## Ru3Pt5 (P4/mmm), Ag substituting for Ru (site 2 of 2), 8.33% Ag
r2SCAN results
lattice parameter along the a axis: 2.737 Å
lattice constant c: 15.70 Å
average distance from the impurity site to the 12 nearest atoms: 2.761 Å
atomic volume change ΔΩ/Ω$_0$: 0.717 %

## NdTlSe2 (R-3m)
PET-OMat-S (machine-learned potential) results
remark: not the ground state
V/N: 31.5 Å3/atom

## YRu$_4$P$_2$ (P4$_2$/mnm, No. 136), (001) surface plane, film thickness 7.5 Å
r2SCAN-L results
density of states within about 0.2 eV of the Fermi energy: 1.056 states/eV per atom

## barium orthogermanate (I4/mmm, No. 139), (001) surface plane, film thickness 12.9 Å
MS-PBEl results
remark: doubtful: it includes the strain energy of another functional's geometry
surface formation energy: 0.21 J/m2

## In$_2$Pd$_4$SnSbBi$_2$ (Cm, No. 8)
r2SCAN results
calculated band-gap energy: 0.00 eV

## Cs$_2$Cu$_2$SSe (Amm2, No. 38)
r2SCAN+SOC results
calculated band-gap energy: 1.86 eV

## CsSiTe3 (Cc), Bi substituting for Si (site 1 of 2), 1 in 8
HLE17 results
calculated largest E$_g$ near the Fermi energy: 0.773 eV
calculated HOMO-LUMO gap: 0.000 eV

## Au$_4$Cu$_4$Ge (I4/mmm, No. 139), (001) surface plane, film thickness 5.7 Å
HSE06 results
work function φ: 4.56 eV

## magnesium aluminate (Cmcm, No. 63), Ti on the Mg site (Ti$_{\mathrm{Mg}}$), 1 out of 6
r2SCAN results
substitution energy: 1.94 eV

## ordered WGe$_{0.5}$Si$_{1.5}$ (P2$_1$/m, No. 11), neutral W vacancy (V$_{\mathrm{W}}$) (next to 2 Ge and 8 Si), 24 atoms per supercell, pure elements as reference
r2SCAN+SOC results
remark: doubtful: it includes the strain energy of another functional's geometry
defect formation enthalpy ΔH$_f$: 2.80 eV

## Li$_2$BeSiTe$_4$ (I$\bar{4}$, No. 82), Mg on the Be site (Mg$_{\mathrm{Be}}$), 1 out of 4
PET-OMat-S (machine-learned potential) results
substitution energy: -0.84 eV

## yttrium hexaboride (Pm$\bar{3}$m, No. 221), Ba on the Y site (Ba$_{\mathrm{Y}}$), 1 out of 4
N12 results
density of states within about 0.4 eV of the Fermi energy: 0.113 states/eV per atom

## NiAs-type aluminum phosphide, Ge on the Al site (Ge$_{\mathrm{Al}}$), 1 out of 36
r2SCAN results
lattice parameter along the a axis: 3.594 Å
lattice constant c: 5.737 Å
average distance from the impurity site to the 6 nearest atoms: 2.547 Å
atomic volume change ΔΩ/Ω$_0$: 0.331 %

## YRh$_2$GaSi (P4/nmm, No. 129)
AM05 results
density of states within about 0.4 eV of the Fermi energy: 0.573 states/eV per atom

## AgAl$_7$ (R$\bar{3}$m, No. 166)
EAM (force field) results
V/N: 16.6 Å3/atom

## Ca$_2$CuFeO$_3$S (P4/nmm, No. 129), (100) surface plane, film thickness 9.4 Å
r2SCAN results
magnetization M: 0.59 μB/atom

## ThCu$_2$P$_2$ (P$\bar{3}$m1, No. 164), (11$\bar{2}$0) surface plane, film thickness 4.0 Å
HSE12s results
calculated minimum direct band gap: 1.232 eV

## SrMg$_2$Rh (Cmcm, No. 63)
LDA results
remark: doubtful: it includes the strain energy of another functional's geometry
enthalpy of formation: -0.30 eV atom⁻¹

## ZrTiVSe$_6$ (Cm, No. 8)
r2SCAN+D3(BJ) results
V/N: 23.2 Å3/atom

## TaAu (P4/mmm, No. 123), (101) surface plane, film thickness 11.8 Å
rMS-RPBEl results
surface formation energy: 1.77 J/m2

## Li$_4$UO$_5$ (I4/m, No. 87), (110) surface plane, film thickness 9.5 Å
r2SCAN results
calculated minimum direct band gap: 2.430 eV

## Cu$_2$In$_2$Sb (C2/m, No. 12), (110) surface plane, film thickness 10.5 Å
PBEsol results
work function φ: 4.36 eV

## Pt$_5$NiCu$_6$ (Immm, No. 71), neutral Ni-on-Pt antisite defect (Ni$_{\mathrm{Pt}}$) (site 1 of 3), 36 atoms per supercell, pure elements as reference
PET-OMat-S (machine-learned potential) results
defect formation enthalpy ΔH$_f$: 0.26 eV

## Ti$_2$Pd$_2$Sn (R$\bar{3}$m, No. 166), (10$\bar{1}$1) surface plane, film thickness 3.7 Å
r2SCAN results
density of states within about 0.2 eV of the Fermi energy: 0.886 states/eV per atom
spin polarisation of the electronic states near the Fermi level: 44.47 %
maximum local spin moment: 0.737 μB